Calculated properties

orthorhombic CrCuO4 in Imma by r2SCAN+rVV10 → linear pressure coefficient of E_g -125 meV/GPa, calculated band gap volume deformation potential 6.31 eV, calculated a_V (lowest direct gap) 5.59 eV, volume dependence of the magnetic moment, ∂ln m/∂ln V -0.03, bulk modulus of elasticity 50.4 GPa